Relaxed structures from a DFT study of C on O's site in a stack of amorphous HfO2 between TiN(001) electrodes

They can include metastable forms and reference structures, such as a clean host or a free molecule. Learned potentials proposed many of the starting structures, and made any amorphous part.

A periodic cell (CHf53N65O105Ti65), relaxed in r2SCAN:
289
Lattice="10.79 0 0 0 10.79 0 -0.3902 -0.1193 27.2244" pbc="T T T"
Ti 2.412 0.709 0.047
Ti 5.708 5.711 0.027
N 1.159 6.932 0.031
N 9.437 8.64 0
N 0.334 0.305 0.06
N 4.491 1.151 0.05
Ti 6.548 1.668 0.068
N 8.637 1.982 0.067
Ti 10.701 2.303 0.088
Ti 8.173 4.059 0.062
Ti 1.63 4.918 0.054
N 7.785 6.141 0.051
Ti 9.862 6.55 0.083
Ti 3.251 7.333 0.051
Ti 7.332 8.129 0.066
Ti 0.762 9.031 0.104
Ti 4.884 9.876 0.076
Ti 9.084 10.765 0.113
N 2.409 0.728 2.131
Ti 4.485 1.142 2.126
N 6.552 1.57 2.136
N 10.711 2.386 2.126
Ti 2.009 2.792 2.095
N 4.065 3.223 2.088
Ti 6.13 3.628 2.09
N 8.209 4.054 2.128
Ti 10.3 4.47 2.088
N 1.582 4.869 2.108
Ti 3.634 5.298 2.084
N 5.718 5.71 2.092
Ti 7.792 6.132 2.141
N 9.871 6.538 2.141
Ti 1.161 6.937 2.142
N 3.238 7.364 2.112
Ti 5.321 7.787 2.127
N 7.38 8.205 2.121
Ti 9.453 8.606 2.081
Ti 2.826 9.443 2.057
N 4.891 9.862 2.138
Ti 6.953 10.298 2.071
Ti 0.333 0.324 2.16
Ti 8.631 1.98 2.15
N 0.748 9.027 2.156
N 9.047 10.699 2.151
N 4.476 1.148 4.246
N 8.629 1.972 4.249
Ti 10.702 2.387 4.22
N 1.988 2.803 4.221
Ti 4.06 3.226 4.212
N 6.134 3.635 4.212
Ti 8.21 4.047 4.227
N 10.291 4.463 4.222
Ti 1.586 4.874 4.206
N 3.645 5.292 4.22
Ti 5.708 5.71 4.218
N 7.8 6.125 4.235
N 1.16 6.953 4.227
Ti 3.231 7.38 4.223
N 5.313 7.786 4.214
Ti 7.393 8.216 4.239
N 9.46 8.616 4.244
Ti 0.744 9.04 4.243
N 2.822 9.447 4.236
Ti 4.893 9.856 4.242
N 6.968 10.276 4.235
N 0.33 0.315 4.266
Ti 2.407 0.718 4.261
Ti 6.555 1.549 4.253
Ti 9.877 6.544 4.253
Ti 9.042 10.685 4.273
N 6.553 1.552 6.348
Ti 1.967 2.798 6.345
N 4.054 3.217 6.327
Ti 6.134 3.621 6.323
N 8.214 4.039 6.332
Ti 10.302 4.463 6.333
N 5.724 5.707 6.302
Ti 7.806 6.112 6.342
Ti 1.14 6.957 6.307
N 3.236 7.37 6.312
Ti 5.332 7.794 6.299
N 7.399 8.199 6.34
N 4.895 9.866 6.347
Ti 0.324 0.329 6.374
N 2.39 0.746 6.361
Ti 4.463 1.169 6.388
Ti 8.621 1.978 6.354
N 10.694 2.389 6.378
N 1.571 4.879 6.36
Ti 3.654 5.268 6.371
N 9.879 6.532 6.352
Ti 9.479 8.606 6.388
N 0.742 9.037 6.35
Ti 2.809 9.465 6.412
Ti 6.971 10.266 6.384
N 9.042 10.687 6.389
Ti 3.241 7.345 8.289
Ti 2.335 0.781 8.422
Ti 6.565 1.534 8.401
Ti 4.056 3.288 8.394
N 6.131 3.623 8.377
Ti 8.206 3.976 8.389
N 10.292 4.459 8.429
Ti 5.719 5.733 8.354
Ti 9.96 6.501 8.421
N 1.17 6.97 8.409
N 5.318 7.789 8.4
Ti 7.389 8.226 8.396
Ti 0.729 8.998 8.4
Ti 4.946 9.798 8.392
N 4.452 1.173 8.54
N 8.589 1.956 8.529
Ti -0.108 2.446 8.525
N 1.962 2.823 8.451
Ti 1.527 4.878 8.492
N 3.644 5.328 8.52
N 7.81 6.103 8.476
N 2.836 9.419 8.533
Ti 9.031 10.698 8.465
N 0.323 0.33 8.56
N 9.497 8.602 8.562
N 6.967 10.239 8.559
O 8.198 4.043 10.441
O 5.731 5.745 10.408
O 10.409 2.285 10.51
O 1.668 5.185 10.543
O 7.626 8.135 10.479
O 0.761 9.211 10.526
O 2.437 0.581 10.602
O 6.541 1.28 10.586
O 4.072 3.336 10.617
Hf 7.685 5.97 10.623
O 9.829 6.474 10.566
O 4.806 10.038 10.62
Hf 4.444 1.403 10.696
Hf 3.76 5.334 10.709
Hf 2.849 9.258 10.662
O 9.003 10.634 10.691
O 3.419 7.377 11.095
Hf 9.705 8.488 11.146
Hf 0.307 0.561 11.204
Hf 8.333 2.21 11.22
Hf 6.772 9.877 11.282
Hf 0.519 5.563 12.134
O 5.701 8.467 12.546
O 8.317 9 12.64
O 7.239 3.026 12.724
O 7.628 6.119 12.684
O 1.293 1.311 12.806
O 9.598 1.534 12.785
O 4.177 1.578 12.76
O 4.215 5.42 12.784
O 10.423 7.365 12.751
O 2.75 9.293 12.803
O -0.125 9.876 12.785
O 6.949 0.243 12.988
O 1.877 3.997 12.974
O 9.992 4.303 12.963
Hf 3.97 7.47 13.245
O 1.826 6.594 13.486
Hf 3.795 3.568 13.637
Hf 2.807 0.425 13.781
Hf 7.185 7.775 13.832
Hf 8.956 10.648 13.801
Hf 0.425 2.851 13.923
Hf 7.781 4.465 13.854
Hf 0.753 8.394 14.113
O 2.49 2.277 14.744
O 5.456 7.193 14.697
Hf 6.123 0.721 14.844
O 7.377 9.401 15.04
O 4.367 10.385 14.968
O 5.021 2.351 15.125
O 6.235 4.705 15.06
O 1.72 10.003 15.076
O 8.091 1.201 15.155
O 2.93 7.814 15.155
O 9.919 9.587 15.33
O 8.915 3.878 15.404
O 0.565 4.592 15.405
O 3.438 4.564 15.407
O 8.143 6.546 15.38
O -0.041 1.553 15.472
Hf 2.012 5.95 15.599
O 0.229 7.125 15.739
Hf 9.727 5.501 16.395
Hf 6.161 6.18 16.376
Hf 3.56 9.299 16.485
Hf 3.555 2.732 16.599
Hf 0.509 10.665 16.585
Hf 9.069 2.282 16.656
O 6.38 0.062 16.789
Hf 8.105 9.633 16.945
C 2.51 0.907 17.165
O 4.692 7.702 17.167
O 9.457 0.451 17.454
O 7.439 2.45 17.739
O 10.241 3.628 17.698
O 4.959 5.099 17.749
O 7.614 5.277 17.716
O 2.033 6.356 17.67
O 1.922 9.17 17.765
O 7.214 7.916 17.853
O 4.967 2.413 17.994
O 2.372 3.686 17.988
O 10.09 9.068 18.023
O 1.239 1.141 18.052
O 10.003 6.374 18.269
O 4.484 9.962 18.362
Hf 0.735 7.712 18.568
Hf 6.012 0.799 18.723
Hf 6.369 3.835 18.687
Hf 3.288 5.282 18.949
O 7.654 10.428 18.882
Hf 5.384 8.144 19.036
Hf 2.712 0.094 19.154
Hf 0.733 2.979 19.162
Hf 8.277 6.52 19.412
Hf 9.559 10.389 19.614
O 9.858 1.617 19.798
O 3.784 7.076 19.931
O 6.836 2.114 20.112
O 6.33 6.641 20.055
O 0.76 10.097 20.108
O 4.445 0.997 20.235
O 4.679 4.215 20.219
O 8.656 8.465 20.202
O 7.584 4.548 20.253
O 1.959 1.687 20.444
O 2.043 4.403 20.4
O 1.131 7.115 20.438
O 10.326 3.9 20.512
O 5.969 9.413 20.569
Hf 8.569 2.807 20.829
O 3.116 9.585 20.809
O 9.335 6.256 21.209
Hf 3.45 2.851 21.494
Hf 0.435 5.402 21.527
Hf 5.765 5.358 21.675
Hf 2.82 7.639 21.787
Hf 7.672 9.069 21.839
Hf 4.737 10.44 21.847
O 9.08 10.628 21.784
Hf 1.535 -0.008 21.871
O 3.303 0.958 22.573
O 6.67 7.243 22.613
O 8.458 2.397 22.737
O 5 3.495 22.691
O 4.182 6.156 22.661
O 1.727 6.239 22.85
O 4.313 8.652 22.802
O 1.733 9.12 22.937
O 2.235 3.546 22.953
O 7.084 4.795 23.041
O 6.465 10.379 22.963
O 0.544 1.209 23.059
O 10.079 4.82 23.124
Hf 8.54 6.211 23.081
O 9.002 8.22 23.11
Hf 9.437 1.01 23.592
Hf 2.964 5.235 24.312
Hf 5.186 7.55 24.325
Hf 5.946 3.596 24.608
Hf 1.736 2.39 24.682
O 5.131 5.552 24.995
O 3.1 7.258 24.991
Hf 2.339 9.277 24.986
O 8.58 10.527 24.956
O 6.13 1.614 25.064
O 10.355 2.307 25.057
O 3.624 3.305 25.096
Hf 9.853 4.323 25.112
O 9.263 6.396 25.065
O 6.956 8.276 25.116
Hf 9.225 8.483 25.125
O 4.558 9.547 25.132
Hf 6.413 10.447 25.076
O 2.137 0.505 25.166
O 7.873 3.884 25.243
O 1.203 4.561 25.154
O 0.354 8.931 25.22
N 1.616 2.637 27.064
N 5.739 3.557 27.061
N 2.443 9.296 27.142
Ti 3.689 3.09 27.209
N 9.911 4.335 27.211
N 3.251 5.18 27.171
N 4.931 7.654 27.191
N 6.578 10.207 27.184

A periodic cell (CHf53N65O105Ti65), relaxed in r2SCAN:
289
Lattice="10.79 0 0 0 10.79 0 -0.3902 -0.1193 27.2244" pbc="T T T"
Ti 2.417 0.711 0.039
Ti 1.629 4.909 0.042
Ti 5.713 5.708 0.018
N 1.162 6.928 0.027
Ti 3.257 7.333 0.04
N 0.335 0.305 0.058
N 4.491 1.153 0.059
Ti 6.547 1.663 0.062
N 8.638 1.981 0.063
Ti 10.712 2.303 0.082
Ti 8.167 4.058 0.052
N 7.783 6.142 0.051
Ti 9.862 6.542 0.077
Ti 7.328 8.136 0.055
Ti 0.77 9.032 0.093
Ti 4.883 9.872 0.069
Ti 9.082 10.765 0.1
N 2.41 0.729 2.127
Ti 4.484 1.147 2.132
N 6.552 1.573 2.132
Ti 8.63 1.981 2.146
N 10.712 2.387 2.119
Ti 2.013 2.796 2.103
N 4.065 3.226 2.085
Ti 6.128 3.632 2.095
N 8.209 4.058 2.122
Ti 10.299 4.474 2.086
N 1.581 4.871 2.103
Ti 3.634 5.301 2.088
N 5.718 5.713 2.089
Ti 7.792 6.136 2.139
N 9.872 6.541 2.135
Ti 1.163 6.941 2.136
N 3.239 7.366 2.108
Ti 5.32 7.787 2.128
N 7.379 8.209 2.116
Ti 9.452 8.607 2.079
N 0.749 9.028 2.147
Ti 2.83 9.441 2.062
N 4.892 9.864 2.134
Ti 6.954 10.302 2.072
N 9.046 10.701 2.141
Ti 0.333 0.323 2.158
N 4.475 1.152 4.244
Ti 6.554 1.557 4.248
N 8.627 1.978 4.247
Ti 10.701 2.393 4.21
N 1.987 2.811 4.22
Ti 4.059 3.231 4.222
N 6.133 3.641 4.212
Ti 8.213 4.054 4.227
N 10.29 4.468 4.22
Ti 1.582 4.881 4.208
N 3.645 5.299 4.217
Ti 5.713 5.715 4.219
N 7.8 6.132 4.231
Ti 9.874 6.552 4.245
N 1.16 6.96 4.228
Ti 3.231 7.385 4.225
N 5.31 7.792 4.218
Ti 7.392 8.22 4.235
N 9.459 8.622 4.24
Ti 0.745 9.043 4.237
N 2.82 9.452 4.237
Ti 4.889 9.865 4.245
N 6.967 10.283 4.235
N 0.328 0.322 4.256
Ti 2.406 0.726 4.259
Ti 9.04 10.69 4.262
Ti 1.962 2.813 6.333
N 4.052 3.23 6.329
Ti 6.136 3.627 6.316
N 8.214 4.049 6.331
Ti 10.302 4.47 6.33
N 5.723 5.718 6.301
Ti 7.804 6.125 6.336
Ti 1.149 6.967 6.315
N 3.234 7.383 6.329
Ti 5.316 7.806 6.307
N 7.394 8.21 6.342
Ti 0.319 0.341 6.356
N 2.391 0.75 6.366
Ti 4.465 1.171 6.371
N 6.549 1.56 6.355
Ti 8.62 1.981 6.351
N 10.691 2.4 6.374
N 1.569 4.891 6.36
Ti 3.648 5.301 6.362
N 9.88 6.545 6.352
Ti 9.478 8.623 6.383
N 0.741 9.047 6.35
Ti 2.808 9.457 6.411
N 4.89 9.875 6.354
Ti 6.968 10.277 6.38
N 9.039 10.696 6.388
Ti 2.339 0.799 8.423
Ti 6.538 1.546 8.423
N 1.956 2.83 8.44
Ti 4.062 3.27 8.387
N 6.133 3.632 8.363
Ti 8.214 3.985 8.39
N 10.294 4.465 8.418
Ti 5.729 5.737 8.352
Ti 9.954 6.526 8.431
N 1.161 6.987 8.408
Ti 3.24 7.371 8.375
N 5.322 7.808 8.392
Ti 7.38 8.239 8.402
Ti 0.728 9.038 8.405
Ti 4.924 9.836 8.399
N 0.318 0.346 8.479
N 8.586 1.966 8.537
Ti 1.516 4.882 8.499
N 3.649 5.322 8.493
N 7.81 6.113 8.466
N 2.824 9.451 8.54
N 6.956 10.252 8.549
Ti 9.028 10.714 8.482
N 4.444 1.192 8.559
Ti -0.097 2.433 8.553
N 9.494 8.625 8.552
O 8.224 4.048 10.419
O 5.742 5.737 10.382
O 10.452 2.261 10.518
O 4.087 3.345 10.511
O 1.663 5.162 10.509
O 9.812 6.509 10.529
O 7.616 8.143 10.461
O 0.745 9.307 10.517
O 2.42 0.641 10.625
O 6.515 1.303 10.582
Hf 7.7 5.975 10.63
O 4.776 10.082 10.645
Hf 3.76 5.351 10.676
O 3.365 7.379 10.706
Hf 2.827 9.288 10.729
O 8.95 10.661 10.689
Hf 4.404 1.439 10.844
Hf 9.704 8.539 11.137
Hf 8.355 2.187 11.192
Hf 6.754 9.88 11.282
Hf 0.4 0.626 11.416
Hf 0.552 5.582 12.134
O 5.672 8.416 12.513
O 8.299 8.995 12.635
O 7.274 3.03 12.673
O 4.2 5.501 12.724
O 7.618 6.122 12.674
O 10.479 7.401 12.684
O 9.622 1.548 12.786
O 4.022 1.762 12.796
O 2.633 9.059 12.765
O -0.16 9.891 12.78
O 1.867 4.053 12.945
O 6.903 0.232 12.97
O 1.347 1.297 13.047
O 9.994 4.366 12.967
Hf 3.946 7.499 13.337
O 1.855 6.577 13.502
Hf 3.778 3.729 13.728
Hf 7.774 4.458 13.831
Hf 7.158 7.773 13.827
Hf 8.935 10.651 13.805
Hf 0.418 2.954 14
Hf 0.837 8.415 14.053
Hf 2.883 0.736 14.359
O 5.441 7.201 14.722
O 4.456 10.159 14.734
Hf 6.118 0.636 14.863
O 2.371 2.638 14.879
O 6.167 4.636 14.988
O 7.362 9.419 15.018
O 1.663 10.027 15.048
O 8.042 1.27 15.085
O 4.84 2.184 15.1
O 2.898 7.839 15.198
O 9.87 9.667 15.341
O 8.925 3.918 15.378
O 8.08 6.535 15.361
O -0.041 1.636 15.546
O 0.556 4.639 15.465
O 3.515 4.752 15.471
Hf 1.99 6.02 15.707
O 0.189 7.154 15.67
Hf 9.708 5.572 16.386
Hf 6.088 6.109 16.369
Hf 3.679 9.335 16.461
Hf 0.492 -0.046 16.604
Hf 8.987 2.321 16.638
Hf 3.524 2.678 16.712
O 6.346 0 16.797
C 2.87 0.698 16.794
Hf 8.109 9.588 16.94
O 4.728 7.655 17.181
O 9.311 0.472 17.366
O 7.345 2.424 17.716
O 10.16 3.609 17.733
O 7.577 5.271 17.693
O 4.915 5.075 17.794
O 1.982 6.385 17.757
O 2.005 9.174 17.822
O 7.231 7.903 17.873
O 10.115 9.133 17.929
O 4.933 2.42 18.09
O 2.28 3.6 18.053
O 10.008 6.456 18.251
O 0.715 0.838 18.447
O 4.531 9.928 18.409
Hf 6.04 0.794 18.746
Hf 6.347 3.838 18.72
Hf 0.722 7.855 18.701
Hf 2.724 0.171 18.906
O 7.675 10.415 18.921
Hf 3.211 5.259 18.991
Hf 5.38 8.117 19.047
Hf 0.6 2.851 19.166
Hf 8.293 6.539 19.399
Hf 9.639 10.516 19.481
O 9.658 1.681 19.899
O 3.802 7.039 19.969
O 6.834 2.149 20.145
O 6.353 6.664 20.095
O 4.462 1.017 20.231
O 4.676 4.217 20.239
O 7.572 4.588 20.246
O 8.705 8.441 20.164
O 0.589 9.7 20.239
O 1.951 1.598 20.42
O 2.073 4.333 20.463
O 1.183 6.994 20.476
O 10.33 3.852 20.57
O 5.975 9.401 20.577
O 3.069 9.632 20.756
Hf 8.489 2.896 20.971
O 9.367 6.23 21.214
Hf 3.444 2.806 21.465
Hf 0.476 5.337 21.553
Hf 5.749 5.378 21.66
Hf 1.504 -0.091 21.758
Hf 2.802 7.62 21.787
Hf 7.721 9.107 21.76
Hf 4.708 10.443 21.812
O 9.096 10.627 21.816
O 3.3 0.95 22.579
O 6.659 7.22 22.646
O 4.978 3.488 22.699
O 4.173 6.156 22.685
O 4.29 8.654 22.791
O 8.423 2.348 22.861
O 2.222 3.534 22.949
O 1.726 6.228 22.899
O 1.738 9.102 22.943
O 0.589 1.156 23.044
O 7.11 4.745 22.968
O 6.451 10.365 22.958
O 10.056 4.773 23.128
Hf 8.541 6.207 23.05
O 8.978 8.219 23.103
Hf 9.472 0.939 23.573
Hf 2.966 5.225 24.317
Hf 5.201 7.544 24.281
Hf 1.735 2.356 24.603
Hf 5.939 3.582 24.563
Hf 2.351 9.274 24.944
O 5.155 5.539 24.993
O 3.111 7.254 25.012
Hf 6.414 10.446 25.035
O 8.585 10.515 24.978
O 6.119 1.611 25.089
O 10.392 2.287 25.058
O 3.627 3.288 25.101
Hf 9.846 4.288 25.09
O 9.277 6.385 25.05
O 6.957 8.273 25.13
Hf 9.226 8.465 25.105
O 4.563 9.542 25.134
O 2.152 0.497 25.191
O 7.857 3.902 25.246
O 1.204 4.527 25.159
O 0.357 8.933 25.22
N 1.619 2.636 27.103
N 5.737 3.553 27.082
N 2.446 9.295 27.135
Ti 3.685 3.089 27.193
N 9.91 4.332 27.203
N 3.252 5.179 27.171
N 4.932 7.654 27.208
N 9.053 8.515 27.214
N 6.577 10.209 27.173

A periodic cell (CHf53N65O105Ti65), relaxed in HSE06:
289
Lattice="10.79 0 0 0 10.79 0 -0.3902 -0.1193 27.2244" pbc="T T T"
Ti 4.092 3.237 -0.002
N 10.295 4.461 0.008
N 5.317 7.787 0.031
N 9.415 8.654 0.01
N 0.332 0.309 0.075
Ti 2.387 0.72 0.059
N 4.487 1.152 0.105
Ti 6.558 1.678 0.078
N 8.621 1.991 0.097
Ti 10.697 2.271 0.125
Ti 8.13 4.085 0.075
Ti 1.657 4.899 0.081
Ti 5.672 5.711 0.062
N 7.784 6.155 0.093
Ti 9.877 6.591 0.082
N 1.151 6.935 0.059
Ti 3.245 7.345 0.072
Ti 7.34 8.115 0.085
Ti 0.721 9.082 0.125
Ti 4.897 9.886 0.094
Ti 9.079 10.754 0.129
Ti 2.846 9.436 2.047
N 2.397 0.735 2.136
N 10.704 2.4 2.123
Ti 1.999 2.805 2.117
N 4.055 3.237 2.093
Ti 6.132 3.594 2.084
N 8.203 4.063 2.127
Ti 10.294 4.509 2.093
N 1.576 4.87 2.114
Ti 3.604 5.335 2.081
N 5.718 5.718 2.103
N 3.234 7.367 2.126
N 7.374 8.21 2.123
Ti 9.455 8.575 2.063
Ti 6.907 10.347 2.061
N 9.045 10.709 2.15
Ti 0.327 0.336 2.191
Ti 4.488 1.12 2.162
N 6.551 1.578 2.158
Ti 8.634 2.015 2.171
Ti 7.823 6.113 2.182
N 9.867 6.547 2.156
Ti 1.138 6.924 2.166
Ti 5.323 7.822 2.172
N 0.752 9.034 2.161
N 4.878 9.862 2.154
N 4.471 1.149 4.237
N 8.62 1.974 4.243
Ti 10.696 2.354 4.172
N 1.99 2.811 4.223
Ti 4.071 3.266 4.213
N 6.131 3.638 4.217
Ti 8.188 4.052 4.223
N 10.285 4.472 4.218
Ti 1.607 4.864 4.181
N 3.636 5.298 4.214
Ti 5.677 5.739 4.218
N 7.796 6.139 4.227
N 1.157 6.967 4.228
Ti 3.246 7.376 4.233
N 5.308 7.795 4.212
N 9.455 8.621 4.243
Ti 0.746 9.087 4.214
N 2.819 9.453 4.235
N 6.959 10.28 4.231
N 0.333 0.322 4.259
Ti 2.379 0.731 4.285
Ti 6.567 1.523 4.286
Ti 9.869 6.585 4.284
Ti 7.367 8.24 4.253
Ti 4.868 9.822 4.251
Ti 9.069 10.68 4.287
Ti 0.296 0.331 6.328
Ti 4.488 1.188 6.346
N 6.554 1.563 6.339
Ti 8.584 2.01 6.318
Ti 1.974 2.795 6.313
N 4.047 3.225 6.308
Ti 6.115 3.594 6.307
N 8.211 4.048 6.328
Ti 10.322 4.508 6.31
N 1.567 4.882 6.347
N 5.718 5.715 6.289
Ti 7.837 6.098 6.302
N 9.879 6.533 6.346
Ti 1.116 6.963 6.284
N 3.23 7.376 6.318
Ti 5.319 7.811 6.26
N 7.398 8.203 6.342
N 0.733 9.049 6.331
N 4.889 9.871 6.347
N 2.383 0.754 6.354
N 10.688 2.393 6.363
Ti 3.626 5.264 6.366
Ti 9.501 8.575 6.39
Ti 2.787 9.472 6.426
Ti 6.97 10.305 6.383
N 9.034 10.697 6.379
N 6.131 3.628 8.327
Ti 5.724 5.755 8.318
Ti 3.265 7.355 8.335
N 0.323 0.334 8.45
Ti 2.307 0.799 8.379
Ti 6.556 1.495 8.376
N 1.952 2.833 8.407
Ti 4.077 3.302 8.358
Ti 8.218 3.967 8.369
N 10.293 4.457 8.39
N 7.811 6.107 8.439
Ti 9.943 6.54 8.389
N 1.152 6.984 8.37
N 5.319 7.808 8.37
Ti 7.331 8.255 8.372
Ti 0.771 9.035 8.384
Ti 4.888 9.793 8.371
Ti 9.069 10.708 8.439
N 4.437 1.188 8.531
N 8.581 1.956 8.502
Ti -0.115 2.43 8.541
Ti 1.514 4.844 8.477
N 3.643 5.32 8.472
N 9.5 8.627 8.541
N 2.828 9.44 8.53
N 6.943 10.241 8.544
O 5.745 5.736 10.334
O 8.215 4.039 10.369
O 7.603 8.135 10.424
O 10.447 2.24 10.479
O 4.092 3.344 10.462
O 1.663 5.15 10.478
O 9.794 6.506 10.496
O 0.743 9.317 10.493
O 2.418 0.635 10.602
O 6.514 1.295 10.563
Hf 3.765 5.349 10.644
Hf 7.704 5.971 10.605
O 4.777 10.08 10.623
O 3.359 7.371 10.655
Hf 2.827 9.282 10.7
O 8.941 10.652 10.661
Hf 4.4 1.437 10.804
Hf 9.703 8.537 11.089
Hf 8.35 2.178 11.168
Hf 6.76 9.881 11.254
Hf 0.403 0.623 11.419
Hf 0.568 5.574 12.116
O 5.673 8.407 12.503
O 7.303 3.049 12.648
O 10.524 7.406 12.628
O 8.305 8.982 12.604
O 4.198 5.492 12.693
O 7.622 6.117 12.653
O 2.636 9.027 12.743
O 9.62 1.532 12.753
O 4.013 1.777 12.764
O -0.158 9.886 12.765
O 1.866 4.051 12.932
O 6.911 0.221 12.957
O 1.346 1.298 13.046
O 10.011 4.37 12.961
Hf 3.952 7.485 13.332
O 1.866 6.564 13.499
Hf 3.769 3.724 13.713
Hf 7.785 4.465 13.828
Hf 7.158 7.772 13.804
Hf 8.939 10.64 13.791
Hf 0.427 2.961 14.006
Hf 0.857 8.41 14.023
Hf 2.893 0.741 14.356
O 5.451 7.189 14.71
O 4.458 10.158 14.731
Hf 6.126 0.619 14.853
O 2.372 2.641 14.872
O 6.179 4.627 14.986
O 7.377 9.412 15.004
O 1.677 10.018 15.041
O 8.048 1.26 15.075
O 4.822 2.158 15.077
O 2.907 7.832 15.188
O 8.08 6.52 15.343
O 9.875 9.683 15.341
O 8.937 3.918 15.373
O -0.038 1.64 15.541
O 0.564 4.636 15.473
O 3.517 4.748 15.458
O 0.196 7.146 15.646
Hf 1.995 6.021 15.706
Hf 9.714 5.572 16.382
Hf 6.095 6.103 16.362
Hf 3.672 9.337 16.46
Hf 0.506 -0.04 16.599
Hf 8.99 2.316 16.631
Hf 3.525 2.676 16.707
O 6.361 -0.001 16.786
C 2.867 0.695 16.786
Hf 8.123 9.6 16.936
O 4.746 7.664 17.176
O 9.331 0.477 17.371
O 7.349 2.434 17.709
O 10.162 3.595 17.736
O 7.575 5.279 17.699
O 4.919 5.083 17.802
O 1.984 6.38 17.76
O 2.011 9.173 17.831
O 7.245 7.911 17.881
O 10.127 9.138 17.937
O 4.94 2.425 18.078
O 2.294 3.594 18.066
O 10.007 6.464 18.246
O 0.736 0.843 18.445
O 4.536 9.931 18.401
Hf 6.049 0.801 18.732
Hf 6.348 3.842 18.725
Hf 0.73 7.849 18.704
Hf 2.732 0.17 18.917
O 7.684 10.42 18.906
Hf 3.217 5.257 19.005
Hf 5.391 8.122 19.044
Hf 0.606 2.846 19.171
Hf 8.292 6.551 19.405
Hf 9.644 10.508 19.488
O 9.682 1.672 19.916
O 3.807 7.041 19.976
O 6.84 2.155 20.131
O 6.358 6.672 20.102
O 4.471 1.012 20.223
O 8.706 8.453 20.18
O 4.677 4.223 20.253
O 7.566 4.591 20.257
O 0.596 9.718 20.258
O 1.958 1.598 20.431
O 2.074 4.331 20.48
O 1.186 6.993 20.481
O 10.331 3.859 20.57
O 5.988 9.408 20.58
O 3.071 9.637 20.762
Hf 8.498 2.895 20.961
O 9.36 6.233 21.229
Hf 3.439 2.812 21.491
Hf 0.469 5.343 21.565
Hf 5.751 5.383 21.677
Hf 1.516 -0.082 21.781
Hf 2.806 7.627 21.799
Hf 7.719 9.106 21.785
Hf 4.717 10.44 21.808
O 9.084 10.629 21.844
O 3.312 0.95 22.572
O 4.968 3.515 22.722
O 4.179 6.17 22.705
O 6.664 7.221 22.66
O 8.449 2.364 22.85
O 4.302 8.656 22.788
O 1.737 6.226 22.899
O 2.226 3.526 22.985
O 7.102 4.757 23.001
O 1.761 9.112 22.965
O 6.441 10.354 22.983
O 0.588 1.14 23.083
Hf 8.541 6.21 23.069
O 8.971 8.217 23.13
O 10.065 4.8 23.157
Hf 9.467 0.947 23.589
Hf 2.964 5.23 24.33
Hf 5.189 7.555 24.29
Hf 5.933 3.6 24.595
Hf 1.723 2.372 24.652
O 5.141 5.554 25.016
O 3.108 7.26 25.03
Hf 2.338 9.277 24.989
O 8.574 10.522 24.995
O 6.116 1.625 25.11
O 10.383 2.303 25.085
O 3.621 3.301 25.138
Hf 9.846 4.306 25.13
O 9.267 6.389 25.079
Hf 9.214 8.467 25.132
Hf 6.401 10.456 25.069
O 2.148 0.511 25.234
O 1.203 4.534 25.189
O 6.94 8.275 25.166
O 4.551 9.541 25.158
O 7.853 3.917 25.285
O 0.347 8.947 25.253
N 1.619 2.639 27.121
N 5.728 3.567 27.088
N 3.245 5.187 27.181
N 2.437 9.307 27.159
N 6.576 10.213 27.201
